Relaxed structures from a DFT study of randomly placed Cl atoms on Ir sites in IrAl (Pm-3m); 6.1 per 100 lattice sites, or 12% of the Ir sites

They can include metastable forms, forms that only their symmetry keeps from distorting, and reference structures, such as a clean host or a free molecule. Many lattices were held, and may come from another functional. Learned potentials proposed many of the starting structures, and made any amorphous part.

A periodic cell (106 Al, 13 Cl and 93 Ir atoms), relaxed in PBEsol with the lattice free:
212
Lattice="-0.0029 -12.0407 6.0115 3.0377 -6.022 -12.0277 15.3384 3.0288 3.0355" pbc="T T T"
Al 4.68 -7.426 -10.465
Ir 3.085 -11.866 -9.05
Ir 6.129 -8.978 -8.993
Ir 3.045 -6.009 -9.016
Ir 9.209 -6.009 -9.03
Ir 12.208 -5.997 -8.975
Ir 6.147 -5.937 -9.01
Ir 3.094 -8.895 -8.856
Al 4.432 -4.607 -7.551
Al 16.693 -4.29 -7.619
Al 4.44 -13.516 -7.526
Al 4.586 -10.454 -7.504
Al 7.675 -10.439 -7.516
Al 10.746 -7.481 -7.495
Al 13.767 -7.482 -7.503
Al 7.813 -4.586 -7.517
Al 10.741 -4.489 -7.491
Al 13.812 -4.476 -7.549
Al 4.692 -7.401 -7.415
Al 7.607 -7.42 -7.44
Cl 6.069 -3.332 -6.572
Ir 12.249 -11.977 -6.054
Ir 9.289 -11.931 -6.109
Ir 3.05 -11.961 -6.007
Ir 6.096 -11.919 -5.954
Ir 3.035 -9.005 -6.002
Ir 6.137 -8.979 -6.001
Ir 9.229 -8.992 -6.01
Ir 12.261 -9.005 -6.019
Ir 15.303 -9.023 -6.039
Ir 3.008 -6.041 -6.009
Ir 9.31 -6.032 -6.025
Ir 12.33 -5.983 -5.983
Ir 15.368 -5.972 -6.028
Ir 12.366 -3.027 -6.018
Ir 9.303 -2.949 -6.024
Ir 3.148 -17.968 -5.912
Ir 3.016 -14.959 -5.916
Ir 2.926 -3.052 -5.938
Ir 15.354 -2.983 -5.924
Cl 6.301 -5.596 -5.228
Al 7.478 -13.617 -4.656
Al 4.662 -16.436 -4.582
Al 10.854 -13.502 -4.558
Al 13.69 -13.535 -4.628
Al 7.624 -16.531 -4.534
Al 4.597 -13.531 -4.538
Al 10.71 -10.551 -4.466
Al 4.579 -10.498 -4.481
Al 7.696 -10.526 -4.491
Al 13.799 -10.511 -4.532
Al 7.736 -7.561 -4.497
Al 4.549 -7.545 -4.508
Al 10.762 -7.503 -4.505
Al 13.81 -7.492 -4.543
Al 16.862 -7.461 -4.534
Al 1.481 -4.552 -4.458
Al 10.754 -4.467 -4.474
Al 13.844 -4.499 -4.493
Al 16.848 -4.456 -4.472
Al 10.889 -1.589 -4.545
Al 13.822 -1.495 -4.498
Al 16.861 -1.493 -4.475
Al 16.869 -10.376 -4.421
Al 4.384 -4.452 -4.407
Al 8.015 -4.234 -4.235
Ir 6.115 -15 -3.066
Cl 15.191 -14.399 -3.074
Cl 9.038 -12.671 -3.134
Ir 3.012 -9.028 -3.1
Ir 15.314 -8.957 -3.07
Ir 9.133 -15.123 -2.993
Ir 12.149 -15.062 -3.004
Ir 2.982 -11.989 -3.015
Ir 6.042 -12.005 -2.999
Ir 12.368 -12.017 -3.014
Ir 15.366 -11.894 -3.032
Ir 6.129 -9.013 -3.033
Ir 9.23 -9.034 -3.011
Ir 12.279 -9.012 -3.041
Ir 3.024 -6.069 -2.99
Ir 9.229 -6.037 -3.004
Ir 12.3 -6.021 -3.016
Ir 15.327 -6 -3.029
Ir 12.343 -3.026 -3.007
Ir 3.095 -15.016 -2.946
Ir 6.159 -6.019 -2.892
Ir 2.952 -3.05 -2.884
Ir 5.986 -3.134 -2.926
Ir 15.33 -3.006 -2.931
Cl 9.207 -2.652 -2.251
Al 10.687 -10.591 -1.587
Al 1.315 -7.486 -1.555
Al 4.552 -13.463 -1.498
Al 10.818 -13.523 -1.471
Al 4.661 -10.58 -1.467
Al 7.719 -10.536 -1.531
Al 13.805 -10.517 -1.536
Al 16.859 -10.479 -1.475
Al 4.747 -7.458 -1.52
Al 7.73 -7.537 -1.495
Al 10.735 -7.539 -1.516
Al 13.787 -7.516 -1.539
Al 16.837 -7.495 -1.506
Al 7.643 -4.556 -1.454
Al 10.817 -4.575 -1.513
Al 13.81 -4.509 -1.49
Al 16.819 -4.487 -1.476
Al 4.549 -1.568 -1.499
Al 13.798 -1.499 -1.462
Al 7.437 -1.427 -1.454
Al 7.646 -13.506 -1.385
Al 13.757 -13.498 -1.421
Al 16.962 -13.466 -1.396
Al 1.369 -10.696 -1.435
Al 1.526 -4.593 -1.355
Al 4.48 -4.63 -1.361
Al 1.458 -1.571 -1.388
Al 10.922 -1.359 -1.438
Cl 3.025 -8.735 -0.674
Ir 12.251 -9.037 -0.076
Ir 15.281 -9.014 -0.113
Ir 15.303 -6.029 -0.061
Ir 3.139 -12.092 -0.004
Ir 6.239 -11.98 0.018
Ir 9.302 -11.966 -0.026
Ir 12.27 -12.018 0.008
Ir 15.339 -12.015 -0.002
Ir 6.228 -8.989 -0.03
Ir 9.248 -9.033 -0.002
Ir 6.215 -5.982 -0.011
Ir 9.267 -6.006 -0.005
Ir 12.285 -6.038 -0.02
Ir 12.248 -3 0.011
Ir 15.26 -3.007 0.035
Ir 3.086 -0.062 0.009
Ir 9.223 -0.005 0.04
Ir 6.137 0.068 0.036
Ir 3.145 -3.031 0.051
Ir 6.199 -2.982 0.059
Ir 9.237 -3 0.133
Ir 15.3 -0.073 0.062
Ir 12.273 0.026 0.079
Cl 3.083 -6.519 0.818
Al 7.342 -13.777 1.366
Al 1.444 -10.539 1.392
Al 4.512 -10.51 1.419
Al 13.745 -10.523 1.414
Al 1.607 -4.531 1.442
Al 4.525 -13.623 1.511
Al 10.739 -10.502 1.512
Al 16.939 -10.546 1.466
Al 13.765 -7.601 1.46
Al 7.687 -7.523 1.517
Al 10.717 -7.53 1.472
Al 7.697 -4.476 1.505
Al 10.738 -4.528 1.496
Al 13.733 -4.538 1.483
Al 4.668 -4.425 1.527
Al 4.623 -1.472 1.515
Al 7.677 -1.465 1.526
Al 10.717 -1.458 1.534
Al 7.717 1.506 1.519
Al 10.746 1.561 1.529
Al 1.543 -13.611 1.619
Al 7.508 -10.388 1.625
Al 1.14 -7.759 1.564
Al 13.814 -1.458 1.592
Al 13.824 1.485 1.644
Al 4.917 -7.723 1.669
Cl 9.077 -12.476 2.369
Ir 2.789 -9.03 2.938
Ir 12.2 -9.032 2.908
Ir 15.157 -6.125 2.883
Ir 6.167 -5.9 2.903
Ir 6.016 -12.151 2.968
Ir 15.301 -12.151 3.001
Ir 2.933 -12.032 2.979
Ir 12.348 -12.014 3.02
Cl 15.341 -9.674 3.038
Ir 9.2 -8.984 2.997
Ir 9.202 -5.965 2.987
Ir 12.186 -6.04 2.967
Ir 15.208 -3.091 2.991
Ir 9.196 -2.965 3.025
Ir 12.17 -2.995 2.975
Ir 6.149 -2.904 3.049
Ir 12.168 0.028 3
Ir 3.048 -5.992 3.165
Cl 5.783 -9.049 3.781
Cl 15.259 0.018 3.799
Al 4.539 -10.86 4.447
Al 7.846 -10.702 4.375
Al 10.706 -10.58 4.431
Al 13.873 -7.721 4.366
Al 13.66 -4.475 4.364
Al 1.379 -10.529 4.452
Al 7.743 -7.455 4.474
Al 10.744 -7.544 4.458
Al 4.666 -7.177 4.549
Al 10.719 -4.489 4.473
Al 7.675 -4.447 4.466
Al 13.695 -1.559 4.493
Al 13.75 -10.599 4.631
Cl 3.435 -9.013 5.359
Ir 12.267 -9.041 5.905
Ir 9.268 -9.047 5.959
Ir 12.121 -6.035 5.967
Cl 14.551 -5.869 6.047
Ir 15.284 -9.149 6.17
Ir 6.33 -8.974 6.182
Al 13.911 -7.595 7.576

A periodic cell (106 Al, 13 Cl and 93 Ir atoms), relaxed in PBEsol with the lattice free:
212
Lattice="-3.037 12.0131 6.0476 3.0412 -6.0208 12.1261 15.2015 3.0076 -0.0003" pbc="T T T"
Ir 0.017 0.005 0.008
Al 1.508 1.529 1.485
Al 4.578 1.459 1.523
Al 10.655 1.542 1.484
Al 7.597 4.497 1.517
Al 13.698 4.582 1.522
Al 7.65 1.439 1.562
Al 10.645 4.552 1.553
Ir 3.035 -0.013 3.023
Ir 6.072 -0.02 3.039
Ir 3.054 2.967 3.015
Ir 6.084 2.962 3.044
Ir 9.104 3.028 3.003
Ir 15.209 3.033 3.005
Ir 12.202 3.065 3.008
Ir 0.001 5.982 3.012
Ir 3.057 5.99 3.046
Ir 6.093 5.973 3.044
Ir 9.053 6.037 2.971
Ir 12.134 6.046 3.122
Ir -0.007 2.974 3.154
Al 10.586 1.518 4.398
Al 13.709 1.509 4.436
Al 1.479 -1.492 4.475
Al 1.507 1.512 4.54
Al 4.551 1.487 4.526
Al 10.71 4.371 4.507
Al 1.513 4.496 4.546
Al 4.546 4.473 4.53
Al 1.522 7.485 4.545
Al 10.702 7.661 4.504
Al 7.654 10.551 4.485
Al 10.642 10.555 4.53
Al 4.607 -1.578 4.562
Al 7.594 1.448 4.553
Al 7.561 4.423 4.553
Al 13.693 4.552 4.576
Al -1.495 7.503 4.552
Al 4.6 7.47 4.595
Al 13.692 7.518 4.578
Al 7.562 7.557 4.557
Al 4.576 10.417 4.575
Cl 9.431 5.979 5.484
Cl 5.949 11.92 5.827
Ir 15.158 0.049 5.916
Ir 9.063 -0.097 6.048
Ir 2.953 0.019 6.004
Ir 6.013 -0.025 6.024
Ir 9.11 2.853 6.028
Ir 3.038 3.013 5.988
Ir 15.163 3.014 6.022
Ir 6.036 5.921 6.035
Ir 3 5.988 6.03
Ir 3.051 8.984 6.023
Ir 9.132 9.147 5.964
Ir 12.212 12.001 6.019
Ir 9.204 12.122 5.975
Ir 0.065 3.04 6.129
Ir 6.067 2.99 6.069
Ir 12.226 3.147 6.076
Ir 0.002 6.002 6.056
Ir 12.257 6.039 6.119
Ir 0.028 9.008 6.076
Ir 12.166 9.027 6.05
Ir -0.035 12.01 6.065
Ir 2.97 11.973 6.091
Cl 11.897 0.76 6.165
Ir 6.105 8.907 6.19
Al 7.768 7.31 7.316
Al 4.396 -1.469 7.39
Al 13.525 -1.305 7.438
Al 4.589 1.472 7.403
Al 1.449 -1.51 7.51
Al 7.741 -1.535 7.46
Al 7.61 1.428 7.515
Al 1.449 1.494 7.52
Al 7.701 4.488 7.47
Al -1.523 7.521 7.532
Al 1.532 7.51 7.547
Al 4.549 7.487 7.539
Al 10.594 7.568 7.548
Al -1.51 10.515 7.541
Al 7.596 10.664 7.453
Al 10.673 13.556 7.503
Al 10.706 -1.523 7.635
Al 10.583 4.444 7.589
Al 1.607 4.452 7.643
Al 4.508 4.485 7.575
Al 13.706 4.541 7.607
Al 13.681 7.524 7.577
Al 1.512 10.506 7.561
Al 4.554 10.493 7.589
Al 10.574 10.503 7.571
Al 13.838 1.409 7.74
Al 10.421 1.587 7.823
Cl 6.074 -2.424 8.734
Ir 9.156 12.115 8.948
Ir 3.004 -3.03 9.004
Ir 6.003 0.086 9.009
Ir 12.231 3.002 9.046
Ir -0.031 6.04 9.013
Ir 6.153 6.046 8.983
Cl 8.352 8.875 9.034
Ir -0.013 9.015 9.046
Ir 3.011 9.025 9.044
Ir 12.144 9.044 9.045
Ir 12.17 12.027 8.975
Cl 15.337 -0.709 9.1
Ir 3.028 -0.193 9.12
Ir 9.074 -0.197 9.092
Cl 3.294 2.261 9.12
Ir 15.248 3.042 9.085
Ir 6.122 3.076 9.052
Ir 9.172 5.981 9.067
Ir 12.118 6.041 9.053
Ir 3.073 6.068 9.059
Ir 15.158 6.053 9.126
Ir 5.943 8.99 9.11
Ir 9.277 -3.116 9.165
Ir 12.103 0.001 9.211
Ir 6.081 11.957 9.151
Cl 8.923 2.897 9.616
Al 16.547 1.44 10.543
Al 1.416 4.618 10.472
Al 4.704 4.663 10.508
Al 7.558 4.662 10.538
Al 1.488 7.494 10.521
Al 13.617 10.528 10.525
Al 10.53 10.562 10.523
Al 4.612 -4.438 10.605
Al 4.603 -1.613 10.617
Al 7.553 1.224 10.592
Al 13.691 1.478 10.606
Al 13.659 4.516 10.573
Al 10.765 4.554 10.57
Al 4.616 7.461 10.591
Al 13.606 7.523 10.565
Al 10.634 7.609 10.551
Al 7.723 -1.658 10.697
Al 10.683 -1.534 10.652
Al 13.603 -1.414 10.731
Al 1.376 1.474 10.698
Al 10.67 1.462 10.677
Al 7.612 7.469 10.7
Al 4.506 10.427 10.663
Al 7.758 10.645 10.714
Al 16.906 -1.356 10.841
Al 4.682 1.342 10.758
Cl 3.035 3.433 11.504
Ir -0.073 6.007 12.006
Ir 9.23 6.099 12.017
Ir -0.077 9.03 11.999
Ir 15.229 -2.932 12.121
Ir 9.133 -0.071 12.143
Ir 2.991 0.046 12.104
Ir 6.115 2.875 12.087
Ir 12.163 3.031 12.076
Ir 15.092 6.003 12.14
Ir 12.136 6.053 12.093
Ir 6.209 8.996 12.11
Ir 12.113 9.07 12.084
Ir 6.208 -3.062 12.158
Ir 9.248 -3.121 12.183
Ir 12.22 -2.95 12.19
Ir 6.11 -0.12 12.175
Ir 15.108 0.044 12.231
Ir 12.097 0.065 12.215
Ir 15.194 3.004 12.171
Cl 8.616 3.295 12.223
Ir 6.175 5.983 12.153
Ir 9.195 9.08 12.189
Cl 3.108 -2.411 12.286
Cl 3.081 8.215 12.458
Cl 3.044 5.574 12.977
Al 13.679 10.501 13.447
Al 4.501 1.511 13.594
Al 1.585 1.572 13.584
Al 10.57 1.561 13.611
Al 10.682 4.491 13.599
Al 13.654 4.514 13.609
Al 1.244 7.461 13.605
Al 7.734 7.535 13.64
Al 13.648 7.545 13.588
Al 10.688 7.569 13.614
Al 7.659 -1.582 13.66
Al 7.641 1.398 13.689
Al 13.655 1.526 13.66
Al 16.628 1.493 13.74
Al 1.306 4.381 13.699
Al 4.789 4.352 13.741
Al 4.658 -1.531 13.751
Al 7.632 4.577 13.784
Al 4.875 7.472 13.754
Ir 9.236 6.024 14.992
Ir 12.164 3.003 15.086
Ir 15.216 3.057 15.149
Ir 12.197 6.015 15.11
Ir 12.224 8.915 15.144
Ir 3.066 2.947 15.21
Ir 6.154 2.905 15.154
Ir -0.015 6.011 15.163
Ir 15.177 5.981 15.168
Ir 9.256 9.03 15.228
Ir 9.166 2.97 15.288
Ir 6.166 5.938 15.254
Ir 3.077 5.98 15.31
Al 4.563 7.531 16.65
Al 1.52 4.478 16.677
Al 4.58 4.459 16.696
Al 7.715 7.509 16.669
Al 10.71 7.545 16.679
Al 13.723 7.537 16.67

A periodic cell (106 Al, 13 Cl and 93 Ir atoms), relaxed in PBEsol with the lattice free:
212
Lattice="0.0304 -6.0193 12.2233 -9.0297 9.0513 6.0999 -12.0637 -9.0456 -3.0947" pbc="T T T"
Al -10.751 -7.522 -1.452
Ir -6.065 -3.141 -0.108
Ir -9.114 -6.098 -0.007
Ir -12.093 -6.04 0.023
Ir -9.043 -3.037 -0.019
Ir -12.005 -9.075 0.091
Ir -15.057 -5.987 0.093
Ir -0.141 -0.024 0.113
Al -4.529 -1.562 1.079
Al -4.625 -4.611 1.338
Al -7.569 -1.491 1.442
Al -13.608 -7.585 1.519
Al -10.564 -7.542 1.534
Al -13.555 -4.52 1.533
Al -10.539 -4.547 1.506
Al -7.504 -4.528 1.518
Al -13.512 -1.563 1.474
Al -1.495 -1.647 1.495
Al -10.526 -1.528 1.498
Al -16.541 -4.493 1.554
Al -1.646 1.243 1.808
Ir -5.979 -6.077 2.928
Cl -5.433 0.762 2.917
Ir -9.066 -9.076 2.976
Ir -9.036 -6.043 3.016
Ir -18.063 -3.043 3.043
Ir -15.037 -3.037 3.027
Ir -12.05 -3.032 3.019
Ir -9.068 -3.039 3.036
Cl -5.721 -2.105 3.002
Cl -3.195 -0.877 3.033
Ir -14.973 -0.097 2.995
Ir -8.982 -0.07 3.039
Ir -11.956 -0.034 3.007
Ir -8.847 2.878 3.049
Ir -12.048 -9.035 3.075
Ir -15.011 -5.994 3.141
Ir -12.049 -6.03 3.052
Ir -5.923 3.135 3.093
Cl -3.517 -3.773 3.178
Cl -18.044 0.395 3.699
Al -16.231 1.708 4.24
Al -7.275 -4.174 4.253
Al -7.55 -7.668 4.394
Al -10.591 -10.581 4.54
Al -10.542 -7.505 4.545
Al -16.515 -1.562 4.523
Al -19.62 -1.529 4.544
Al -13.504 -1.518 4.528
Al -13.468 1.471 4.521
Al -13.558 -10.527 4.609
Al -13.536 -7.501 4.625
Al -16.556 -4.517 4.557
Al -13.525 -4.497 4.566
Al -10.498 -4.523 4.555
Al -10.495 -1.532 4.551
Al -10.426 1.456 4.583
Al -7.477 1.45 4.624
Al -13.372 4.446 4.571
Al -10.411 4.475 4.57
Al -7.444 4.485 4.6
Al -1.454 -1.514 4.657
Al -7.544 -1.42 4.664
Al -4.364 1.578 4.797
Al -4.746 -4.678 4.887
Al -4.51 -1.408 4.967
Cl -6.907 -5.937 5.737
Ir -9.107 -9.102 5.885
Ir -15.02 -3.013 6.037
Ir -12.011 -3.006 6.043
Ir -15.043 -0.008 6.002
Ir -11.99 -0.023 6
Ir -15.097 2.96 6.008
Ir -12.106 -12.049 6.074
Ir -12.048 -8.977 6.091
Ir -15.053 -5.996 6.119
Ir -12.081 -5.982 6.096
Ir -18.031 -3.011 6.06
Ir -9.012 -3.002 6.122
Ir -12.004 2.96 6.125
Ir -8.97 3.001 6.099
Ir -11.981 5.934 6.061
Ir -8.959 5.988 6.11
Ir -15.071 -8.999 6.173
Ir -9.23 -6.041 6.201
Ir -6.03 -2.897 6.238
Ir -2.95 -2.903 6.17
Ir -18.03 -0.026 6.17
Ir -9.015 0.017 6.159
Ir -6.034 0.079 6.235
Ir -5.98 2.998 6.156
Ir -2.959 0.074 6.286
Al -4.672 -7.296 7.393
Al -10.639 -10.627 7.549
Al -13.542 -10.436 7.531
Al -13.522 -1.49 7.522
Al -13.551 1.48 7.525
Al -16.554 -7.49 7.65
Al -7.356 -7.389 7.598
Al -16.563 -4.507 7.584
Al -13.52 -4.49 7.598
Al -4.557 -4.444 7.618
Al -1.515 -4.448 7.572
Al -19.559 -1.532 7.586
Al -16.539 -1.52 7.557
Al -10.526 -1.488 7.601
Al -16.55 1.522 7.551
Al -10.511 1.515 7.614
Al -10.489 4.519 7.591
Al -13.56 -7.498 7.659
Al -10.658 -7.463 7.655
Al -10.531 -4.454 7.652
Al -7.503 -4.397 7.735
Al -7.508 -1.436 7.713
Al -7.509 1.539 7.7
Al -4.495 1.536 7.732
Al -7.484 4.526 7.651
Al -4.498 -1.446 7.759
Cl -8.946 -8.931 8.327
Ir -9.083 -12.081 9.034
Ir -3.142 -6.001 9.04
Ir -15.058 -3.005 8.993
Ir -15.057 -0.011 9.014
Ir -12.05 0.04 8.997
Cl -14.303 -11.941 9.131
Ir -18.059 -6.014 9.094
Ir -15.032 -5.948 9.125
Ir -6.011 -5.903 9.12
Ir -21.056 -2.994 9.131
Ir -18.094 -3.027 9.09
Ir -12.035 -2.968 9.1
Ir -12.047 2.897 9.121
Ir -9.029 3.048 9.101
Ir -11.904 -12.097 9.151
Ir -12.123 -9.049 9.174
Ir -15.101 -8.92 9.183
Ir -12.027 -5.989 9.156
Ir -9.053 -5.878 9.231
Ir -3.025 -3.005 9.158
Ir -9.001 -2.916 9.155
Ir -9.034 0.056 9.199
Ir -5.997 3.045 9.186
Ir -9.003 6.033 9.167
Ir -6.002 -2.89 9.259
Ir -5.998 0.068 9.266
Cl -6.559 -9.089 9.556
Al -4.483 -7.577 10.504
Al -13.668 -1.492 10.483
Al -10.524 -10.521 10.634
Al -10.474 -7.6 10.604
Al -16.613 -4.56 10.581
Al -1.484 -4.598 10.642
Al -13.488 -4.518 10.624
Al -16.609 -1.552 10.553
Al -10.429 -1.551 10.628
Al -7.719 -10.715 10.731
Al -16.547 -7.498 10.679
Al -13.533 -7.524 10.669
Al -7.636 -7.39 10.678
Al -19.641 -4.593 10.678
Al -4.495 -4.473 10.68
Al -7.5 -4.444 10.696
Al -13.578 1.483 10.699
Al -7.507 1.532 10.707
Al -10.509 1.552 10.679
Al -7.509 4.536 10.659
Al -10.473 4.57 10.703
Al -13.55 -10.467 10.8
Al -10.612 -4.389 10.764
Al -4.454 -1.503 10.799
Al -7.486 -1.445 10.759
Ir -15.187 -3.101 11.897
Cl -11.988 -0.619 11.907
Ir -3.064 -6.072 12.021
Ir -11.972 -6.101 12.147
Ir -6.069 -6.09 12.082
Ir -18.162 -3.082 12.117
Ir -15.224 -0.081 12.144
Ir -11.994 3.092 12.145
Ir -8.938 3.078 12.121
Ir -11.992 -9.079 12.219
Ir -15.031 -8.988 12.235
Ir -18.039 -6.037 12.161
Ir -15.003 -6.037 12.151
Ir -9.055 -5.992 12.192
Ir -8.991 -2.973 12.222
Ir -5.974 -2.998 12.276
Ir -5.953 0.033 12.269
Ir -8.904 0.077 12.294
Cl -12.885 -2.925 12.863
Al -4.169 -4.286 13.424
Al -10.79 1.278 13.446
Al -16.544 -1.772 13.535
Al -19.716 -4.681 13.603
Al -16.503 -4.563 13.651
Al -7.486 -4.588 13.668
Al -10.48 -4.508 13.687
Al -16.586 -7.474 13.78
Al -13.498 -4.825 13.757
Al -7.436 -1.492 13.777
Al -4.422 -1.466 13.76
Al -13.574 -0.856 13.794
Al -7.473 1.539 13.792
Al -10.313 -1.51 13.873
Cl -14.615 -2.462 15.008
Cl -9.731 2.678 15.047
Ir -11.87 -0.033 15.314
Ir -5.931 0.036 15.319
Ir -11.716 -3.097 15.383
Ir -8.824 -0.074 15.386
Al -10.462 1.432 16.897
Al -7.437 1.619 16.901
